Computed values

crystal, space group, system, theory, result
MoRu2Ni, P-6m2, at 3 GPa, PBEsol, resistivity–mean free path product in the basal plane 5.357 10⁻¹⁶ Ω m²; ρ_0 × λ (∥ c) 6.238 10⁻¹⁶ Ω m²
YRu2GeP, I4mm, -, PBEsol, resistivity–mean free path product in the basal plane 20.24 10⁻¹⁶ Ω m²; ρ_0 × λ (∥ c) 9.368 10⁻¹⁶ Ω m²; Hill-averaged Poisson ratio 0.268; longitudinal acoustic velocity (polycrystalline average) 6.000 km s⁻¹; shear sound speed (polycrystalline) 3.377 km s⁻¹; Debye temperature derived from elastic moduli 441.6 K
WRh2Al, I4/mmm, -, r2SCAN, resistivity–mean free path product in the basal plane 8.155 10⁻¹⁶ Ω m²; ρ_0 × λ (∥ c) 10.92 10⁻¹⁶ Ω m²
TiGaAl, P-6m2, on the lattice of ScGaAl, PBEsol, resistivity–mean free path product in the basal plane 20.31 10⁻¹⁶ Ω m²; ρ_0 × λ (∥ c) 7.429 10⁻¹⁶ Ω m²